Computed values

RPBE + transition-state theory with r²SCAN vibrations run on PdSi (Pnma), Si on Pd's site paired with one Pd vacancy (remark: the same calculation in r2SCAN missed its lab check on diffusion in compounds; a lower path may exist) finished: log₁₀ of the defect's own diffusivity parallel to c (cm²/s, not multiplied by defect concentration) at 300 °C = -18.1
PBEsol + transition-state theory with r²SCAN vibrations run on Al adatom on the Al/Li-terminated (111) surface of Cu3Au-type Al₃Li, surface atoms repositioned to the most stable arrangement identified in the cell of the ideal termination (remark: the same calculation in r2SCAN missed its lab check on pure metals' adatoms; its lowest form is Al on Li's site plus Li adatom; this form of the face wouldn't be stable in equilibrium) finished: log10 D of the defect itself, not weighted by its concentration, in cm²/s at 300 °C across [10-1] = -11.6, log10 of the surface-layer thickness–diffusivity product for mass transport (δD, cm^3 s^-1), 100 °C, across [10-1], at exact stoichiometry = -28.9, log10 of the surface-layer thickness–diffusivity product for mass transport (δD, cm^3 s^-1), 300 °C, across [10-1], at exact stoichiometry = -22.1, log10 of the surface-layer thickness–diffusivity product for mass transport (δD, cm^3 s^-1), 400 °C, across [10-1], at exact stoichiometry = -20.2
r²SCAN + transition-state theory with r²SCAN vibrations run on IrSi (Pnma), interstitial Si (remark: this method missed its lab check on diffusion in compounds; the perfect crystal would probably distort at 0 K; the crystal distorts easily, so it may depend on the cell) finished: log10 of the defect diffusion coefficient along the b axis in cm²/s at 300 °C = -8.6
RPBE + transition-state theory with r²SCAN vibrations run on scandium monosilicide (Cmcm, No. 63), interstitial scandium (Scᵢ) (remark: the same calculation in r2SCAN missed its lab check on diffusion in compounds) finished: log₁₀ of the defect's own diffusivity parallel to c (cm²/s, not multiplied by defect concentration) at 300 °C = -8.8
r²SCAN + transition-state theory with r²SCAN vibrations run on the Si vacancy on Ni/Si-terminated MnP-type NiSi(010), ideal cut (remark: this method missed its lab check on pure metals' adatoms; its lowest form is 2 × Si vacancy plus Si on Ni's site plus Ni adatom; a lower form of the defect may exist; this ideal face wouldn't be stable in equilibrium) finished: log10 D of the defect itself, not weighted by its concentration, in cm²/s at 300 °C across [100] = -10.6, log10 of the surface-layer thickness–diffusivity product for mass transport (δD, cm^3 s^-1), 100 °C, across [100], at exact stoichiometry = -33.9, log10 of the surface-layer thickness–diffusivity product for mass transport (δD, cm^3 s^-1), 300 °C, across [100], at exact stoichiometry = -25.2, log10 of the surface-layer thickness–diffusivity product for mass transport (δD, cm^3 s^-1), 400 °C, across [100], at exact stoichiometry = -22.7
RPBE + transition-state theory with r²SCAN vibrations run on OsAl (Pm-3m, No. 221), interstitial osmium (Osᵢ) (remark: the same calculation in r2SCAN missed its lab check on diffusion in compounds; uses lower magnetic states in which it wasn't relaxed) finished: log₁₀ of the defect's own diffusivity (cm²/s, not multiplied by defect concentration) at 300 °C = -4.8
r²SCAN + transition-state theory with r²SCAN vibrations run on titanium monosilicide (Pnma, No. 62), Ti–Si vacancy pair (remark: this method missed its lab check on diffusion in compounds; uses lower magnetic states in which it wasn't relaxed) finished: log₁₀ of the defect's own diffusivity parallel to c (cm²/s, not multiplied by defect concentration) at 300 °C = -19.5
r²SCAN + transition-state theory with r²SCAN vibrations run on the Cu vacancy on fcc Cu(331), ideal cut (remark: this method missed its lab check on pure metals' adatoms) finished: log10 of the defect diffusion coefficient along [-110] in cm²/s at 300 °C = -7.8, log₁₀ δD (surface mass transport, cm³/s, 100 °C, along [-110]) = -22.7, log₁₀ δD (surface mass transport, cm³/s, 300 °C, along [-110]) = -18.4, log₁₀ δD (surface mass transport, cm³/s, 400 °C, along [-110]) = -17.2
RPBE + transition-state theory with r²SCAN vibrations run on Ru2Si (Pnma), interstitial Ru (remark: the same calculation in r2SCAN missed its lab check on diffusion in compounds; its lowest form is Ru on Si's site plus Si interstitial; a lower path may exist) finished: log₁₀ of the defect's own diffusivity parallel to a (cm²/s, not multiplied by defect concentration) at 300 °C = -11.6
PBEsol + transition-state theory with r²SCAN vibrations run on rhodium aluminide (Pm-3m, No. 221), Al_Rh-V_Rh pair (remark: the same calculation in r2SCAN missed its lab check on diffusion in compounds) finished: log₁₀ of the defect's own diffusivity (cm²/s, not multiplied by defect concentration) at 300 °C = -31.7
r²SCAN + transition-state theory with r²SCAN vibrations run on Ru₂Al₃ (I4/mmm, No. 139), interstitial ruthenium (Ruᵢ) (remark: this method missed its lab check on diffusion in compounds; a lower path may exist; uses lower magnetic states in which it wasn't relaxed) finished: log10 D_defect (cm²/s) at 300 °C, in-plane (⊥ c) = -5.4
PBEsol + transition-state theory with r²SCAN vibrations run on Zr₃Al (Pm-3m, No. 221), vacancy on the zirconium sublattice (VZr) (remark: the same calculation in r2SCAN missed its lab check on diffusion in compounds) finished: log₁₀ of the defect's own diffusivity (cm²/s, not multiplied by defect concentration) at 300 °C = -10.5
RPBE + transition-state theory with r²SCAN vibrations run on vanadium trialuminide (I4/mmm, No. 139), interstitial vanadium, Strukturbericht D0_22 (remark: the same calculation in r2SCAN missed its lab check on diffusion in compounds; a lower path may exist) finished: log10 D_defect (cm²/s) at 300 °C, in-plane (⊥ c) = -8.9
RPBE + transition-state theory with r²SCAN vibrations run on lutetium monosilicide (Cmcm, No. 63), interstitial silicon (Siᵢ) (remark: the same calculation in r2SCAN missed its lab check on diffusion in compounds) finished: log₁₀ of the defect's own diffusivity parallel to c (cm²/s, not multiplied by defect concentration) at 300 °C = -10.1
r²SCAN + transition-state theory with r²SCAN vibrations run on Al₃Ni (Pnma, No. 62), Al_Ni-V_Ni pair (remark: this method missed its lab check on diffusion in compounds; a lower path may exist) finished: log₁₀ of the defect's own diffusivity parallel to c (cm²/s, not multiplied by defect concentration) at 300 °C = -26.5
r²SCAN + transition-state theory with r²SCAN vibrations run on metallic rhodium (Fm-3m, No. 225), Rh vacancy pair (remark: this method missed its lab check on diffusion in compounds, but not in pure metals) finished: log₁₀ of the defect's own diffusivity (cm²/s, not multiplied by defect concentration) at 300 °C = -11.1
r²SCAN + transition-state theory with r²SCAN vibrations run on the Ir vacancy on fcc Ir(331), ideal cut (remark: this method missed its lab check on pure metals' adatoms) finished: log10 D of the defect itself, not weighted by its concentration, in cm²/s at 300 °C across [-110] = -19.1, log10 of the in-plane surface mass-transfer diffusivity δD perpendicular to [-110] in cm³/s at 100 °C = -47.3, log10 of the in-plane surface mass-transfer diffusivity δD perpendicular to [-110] in cm³/s at 300 °C = -33.8, log10 of the in-plane surface mass-transfer diffusivity δD perpendicular to [-110] in cm³/s at 400 °C = -30.1
RPBE + transition-state theory with r²SCAN vibrations run on NiAl (Pm-3m), Ni vacancy (remark: the same calculation in r2SCAN missed its lab check on diffusion in compounds) finished: log₁₀ of the defect's own diffusivity (cm²/s, not multiplied by defect concentration) at 300 °C = -21.3
r²SCAN + transition-state theory with r²SCAN vibrations run on CuAl (C2/m), interstitial Al, cell with β = 125° (remark: this method missed its lab check on diffusion in compounds; its lowest form is Al on Cu's site plus Cu interstitial; the path runs obliquely to this direction) finished: log₁₀ of the defect's own diffusivity parallel to a (cm²/s, not multiplied by defect concentration) at 300 °C = -12.5
RPBE + transition-state theory with r²SCAN vibrations run on Al adatom on Al/Cu-terminated θ-CuAl2(101), surface atoms repositioned to the most stable arrangement identified in the cell of the ideal termination (remark: the same calculation in r2SCAN missed its lab check on pure metals' adatoms; this form of the face wouldn't be stable in equilibrium; the path runs obliquely to this direction) finished: log10 of the defect diffusion coefficient along [-1-11] in cm²/s at 300 °C = -5.8, base-10 logarithm of the surface mass-transport coefficient δD in cm³ s⁻¹ in the [-1-11] direction at 100 °C, stoichiometric material = -23.2, base-10 logarithm of the surface mass-transport coefficient δD in cm³ s⁻¹ in the [-1-11] direction at 300 °C, stoichiometric material = -18.0, base-10 logarithm of the surface mass-transport coefficient δD in cm³ s⁻¹ in the [-1-11] direction at 400 °C, stoichiometric material = -16.5
PBEsol + transition-state theory with r²SCAN vibrations run on the Al adatom on Al/Lu-terminated C15 Al2Lu(110), ideal cut, lowest-energy termination (remark: the same calculation in r2SCAN missed its lab check on pure metals' adatoms; a lower path may exist; this ideal face wouldn't be stable in equilibrium) finished: log10 D of the defect itself, not weighted by its concentration, in cm²/s at 300 °C across [-110] = -17.6
PBEsol + transition-state theory with r²SCAN vibrations run on rhodium monosilicide (Pnma, No. 62), vacancy on the rhodium sublattice (VRh) (remark: the same calculation in r2SCAN missed its lab check on diffusion in compounds; a lower path may exist) finished: log₁₀ of the defect's own diffusivity parallel to c (cm²/s, not multiplied by defect concentration) at 300 °C = -28.9
r²SCAN + transition-state theory with r²SCAN vibrations run on Al2La (Fd-3m), La on Al's site paired with one Al vacancy (remark: this method missed its lab check on diffusion in compounds) finished: log₁₀ of the defect's own diffusivity (cm²/s, not multiplied by defect concentration) at 300 °C = -17.8
PBEsol + transition-state theory with r²SCAN vibrations run on IrAl (Pm-3m, No. 221), interstitial iridium (Irᵢ) (remark: the same calculation in r2SCAN missed its lab check on diffusion in compounds) finished: log₁₀ of the defect's own diffusivity (cm²/s, not multiplied by defect concentration) at 300 °C = -7.1